Task: estimate the ωB97X-D3(BJ) result for the transition state of the gas-phase oxidative addition Rh(EtCp) + NH3 → RhH(EtCp)(NH2) (singlet path).
Answer: r(N–H) for the bond being broken 1.38 Å, Mayer bond order (MBO) of the N–H bond being broken 0.46, d(Rh–N) of the forming bond 2.03 Å, Mayer bond order of the forming Rh-N bond 0.51, d(Rh–H) of the forming bond 1.61 Å and Mayer bond order of the forming Rh-H bond 0.53

Task: estimate the ωB97X-D3(BJ) result for gaseous NHF2⁺ (doublet, cation of: difluoroamine).
Answer: N-H internuclear distance 1.043 Å, distance from central N to ligand F 1.273 Å, angle F-N-F 114 degrees and ∠F–N–H 118 degrees